Simulation summary

Task: estimate the dielectric-dependent PBE0 result for GaN with an amorphous Al₂Si₂O₇ overlayer (remark: a learned potential made the glass).
Answer: computed insulator bandgap Eg 8.55 eV

Task: estimate the dielectric-dependent PBE0 result for GaN with an amorphous Al₀.₈La₀.₂O₁.₅ overlayer (remark: a learned potential made the glass).
Answer: computed insulator bandgap Eg 6.72 eV

Task: estimate the dielectric-dependent PBE0 result for GaN with an amorphous Al₀.₅La₀.₅O₀.₉₁N₀.₃₉ overlayer (remark: a learned potential made the glass).
Answer: computed insulator bandgap Eg 4.23 eV